| Compound | System | Method | Remark | Initial-state O 1s core-level binding energy shift relative to the O average in the defect-free film [eV] | Initial-state O 1s core-level shift (CLS) from the same atom's binding energy in the pristine structure [eV] |
|---|---|---|---|---|---|
| amorphous Ga-Zn oxide (Ga:Zn = 1:2) | O atom (bonded to 1 Ga and 2 Zn; 3.93 Å from the defect) at interstitial H (charge +1; as a hydroxyl; nearest metals Zn at 2.3 Å, Zn at 2.4 Å, Ga at 2.5 Å, Zn at 2.5 Å and Zn at 2.5 Å) | DFT-r2SCAN | not checked against measurements; a learned potential made the glass; without the cell's charged background, about 0.2 eV higher per unit of positive charge; with the core hole its sign may differ | -0.17 | 0.10 |
| amorphous 4:1:1 indium-gallium-zinc oxide | O atom (bonded to 4 In; 3.44 Å from the defect) at an O vacancy with one H 4.2 Å away (charge -1; as H on metal; the missing O was bonded to 1 In and 2 Ga; the metals nearest to the vacant site are Zn at 1.7 Å, In at 1.8 Å, In at 2.3 Å, In at 2.4 Å and Ga at 3.5 Å) | DFT-r2SCAN | not checked against measurements; a learned potential made the glass; metals trap two of the electrons, and in HSE06 such forms are almost never as stable as charge +1; without the cell's charged background, about 0.2 eV higher per unit of positive charge; with the core hole its sign may differ | 0.04 | -0.13 |
| amorphous In-Ga oxide (In:Ga = 1:5) | O atom (bonded to 1 In and 2 Ga; 2.65 Å from the defect) (the lower in shift of 2 such) at interstitial H (charge -1; as H on metal; nearest metals Ga at 1.6 Å, In at 2.0 Å, In at 3.3 Å, Ga at 3.4 Å and Ga at 3.5 Å) | DFT-r2SCAN | not checked against measurements; a learned potential made the glass; usually not the lowest form at this charge; without the cell's charged background, about 0.2 eV higher per unit of positive charge; with the core hole its sign may differ | -0.70 | -0.11 |
| amorphous indium-zinc oxide (1:2 In:Zn) | O atom (bonded to 2 In and 2 Zn; 2.63 Å from the defect) at an O vacancy holding two H (charge +2; as one H on metal and a hydroxyl; the missing O was bonded to 2 In and 2 Zn; nearest metals In at 2.1 Å, Zn at 2.1 Å, Zn at 2.4 Å, In at 2.8 Å and Zn at 3.0 Å) | DFT-r2SCAN | not checked against measurements; a learned potential made the glass; without the cell's charged background, about 0.2 eV higher per unit of positive charge; with the core hole its sign may differ | 0.29 | 0.10 |
| amorphous 5:1:3 indium-gallium-zinc oxide | O atom (bonded to 2 In, 1 Ga and 1 Zn; 3.35 Å from the defect) at interstitial H (charge -1; as H on metal; nearest metals Zn at 1.7 Å, In at 1.9 Å, Zn at 2.6 Å, In at 3.2 Å and In at 3.3 Å) | DFT-r2SCAN | not checked against measurements; a learned potential made the glass; usually not the lowest form at this charge; includes a lasting rearrangement of the glass; without the cell's charged background, about 0.2 eV higher per unit of positive charge; with the core hole its sign may differ | 0.24 | 0.10 |
| amorphous gallium-zinc oxide (1:1 Ga:Zn) | O atom (bonded to 4 Zn; 3.72 Å from the defect) at interstitial H (charge +1; as a hydroxyl; nearest metals Zn at 2.4 Å, Zn at 2.5 Å, Zn at 2.5 Å, Ga at 3.0 Å and Zn at 3.0 Å) | DFT-r2SCAN | not checked against measurements; a learned potential made the glass; without the cell's charged background, about 0.2 eV higher per unit of positive charge; with the core hole its sign may differ | -0.05 | 0.27 |
| amorphous indium-gallium oxide (1:2 In:Ga) | O atom (bonded to 1 In and 2 Ga; 3.85 Å from the defect) at interstitial H (charge -1; as a hydroxyl; nearest metals Ga at 2.3 Å, In at 2.5 Å, In at 2.5 Å, In at 2.8 Å and Ga at 3.1 Å) | DFT-r2SCAN | not checked against measurements; a learned potential made the glass; metals trap two of the electrons, and in HSE06 such forms are almost never as stable as charge +1; includes a lasting rearrangement of the glass; without the cell's charged background, about 0.2 eV higher per unit of positive charge; with the core hole its sign may differ | -0.37 | 0.21 |
| amorphous indium-gallium oxide (3:1 In:Ga) | O atom (bonded to 4 In; 3.51 Å from the defect) at an O vacancy (charge +2; the missing O was bonded to 4 In; nearest metals In at 2.5 Å, In at 2.6 Å, In at 2.7 Å, In at 2.8 Å and Ga at 2.9 Å) | DFT-r2SCAN | not checked against measurements; a learned potential made the glass; without the cell's charged background, about 0.2 eV higher per unit of positive charge; with the core hole its sign may differ | 0.14 | 0.01 |